Within HSE06 ΔSCF, a Ge atom (bonded to 2 Si at 2.40 to 2.41 Å and 2 Ge at 2.43 to 2.44 Å; 3.9 Å from the defect's centre; 4.9 Å into the Si0.5Ge0.5 from the interface) at a Si vacancy (charge -1; spin moment 1 μB; 2.1 Å into the Si0.5Ge0.5 from the interface) in a stack of pseudomorphic Si0.5Ge0.5 on Si(001) (remark: atoms' shifts narrowly missed their lab check; one small model of the interface; the mean of any spin-split line) is found to have a XPS binding-energy shift of Ge 2p from the same atom's defect-free value of -0.32 eV.